Computed values

- AlBO3 (C2/c): MPB, on r2SCAN with the gap of HSE06 shortest wavelength with anomalous dispersion in a waveguide 469 nm
- rhombohedral Li2Mg2S3 (R-3m), gap: G0W0: MPB, on r2SCAN with the gap of G0W0@r2SCAN shortest wavelength with anomalous dispersion in a waveguide 585 nm
- trigonal Mg3Be12Al2N12 (P-31m): MPB, on r2SCAN with the gap of HSE06 shortest wavelength with anomalous dispersion in a waveguide 496 nm
- rhombohedral BaSiO3 (R-3m): MPB, on r2SCAN with the gap of HSE06 shortest wavelength with anomalous dispersion in a waveguide 503 nm
- triclinic Ba5Ti2N6 (P-1): MPB, on r2SCAN with the gap of HSE06 shortest wavelength with anomalous dispersion in a waveguide 795 nm
- hexagonal SrSn3O4 (P-62c): MPB, on r2SCAN with the gap of HSE06 shortest wavelength with anomalous dispersion in a waveguide 891 nm
- tetragonal TiGe2O6 (P4_2/mnm): MPB, on r2SCAN with the gap of HSE06 shortest wavelength with anomalous dispersion in a waveguide 614 nm
- orthorhombic BeAl2SnO6 (Pnma): MPB, on r2SCAN with the gap of HSE06 shortest wavelength with anomalous dispersion in a waveguide 539 nm
- triclinic Lu2Sc2Hf3O12 (P-1): MPB, on r2SCAN with the gap of HSE06 shortest wavelength with anomalous dispersion in a waveguide 530 nm
- hexagonal Li2Te (P6_3/mmc): r2SCAN+D4 with the gap of HSE06 shortest wavelength with anomalous dispersion in a waveguide 792 nm
- Hf3Zr4GeO16 (P-4): MPB, on r2SCAN with the gap of HSE06 shortest wavelength with anomalous dispersion in a waveguide 506 nm
- triclinic In4Al15BAs20 (P1): MPB, on r2SCAN+rVV10 with the gap of HSE06 shortest wavelength with anomalous dispersion in a waveguide 706 nm